| formula | symmetry | theory | remark | calculated minimum direct gap minus fundamental gap with the modified Becke–Johnson potential [eV] |
|---|---|---|---|---|
| PdPtS2 | Pmmm | mBJ | - | 0.00 |
| AgHgSbSe2S | Cmc21 | mBJ | - | 0.03 |
| monoclinic CsMoTc$_{2}$As$_{3}$ | P2$_{1}$/m, monoclinic | mBJ | - | 0.14 |
| rhombohedral K3PrS3 | R3c | mBJ | 4f levels left out | 0.07 |
| tetragonal K$_{2}$PtI$_{6}$ | P4/mnc, tetragonal | mBJ | - | 0.02 |
| rhombohedral Na$_{2}$MgSc$_{2}$S$_{5}$ | R3m, rhombohedral | mBJ | - | 0.48 |
| CsYCdSe3 | Cmcm | mBJ | - | 0.07 |
| 2H-WTe2 | P63/mmc | mBJ | - | 0.00 |
| YCuTe2 | P3m1 | mBJ | - | 0.73 |
| orthorhombic Na$_{2}$BeO$_{2}$ | Ibam, orthorhombic | mBJ | - | 0.16 |
| monoclinic KBiO$_{2}$ | C2/c, monoclinic | mBJ | - | 0.00 |
| monoclinic Bi$_{4}$Se$_{3}$S$_{3}$ | P2$_{1}$/m, monoclinic | mBJ | - | 0.00 |
| LiYSeS | P212121 | mBJ | - | 0.00 |
| Na2HgHfF8 | I-4 | mBJ | - | 0.05 |
| Cs2AuBi | Cmcm | mBJ | - | 0.12 |
| RaBaTe4 | I422 | mBJ | - | 0.62 |
| RbNaLu2O4 | R-3m | mBJ | - | 0.29 |
| orthorhombic SrCaSn | Pnma, orthorhombic | mBJ | - | 0.00 |
| orthorhombic SrPbZr$_{2}$S$_{6}$ | Pmc2$_{1}$, orthorhombic | mBJ | - | 0.09 |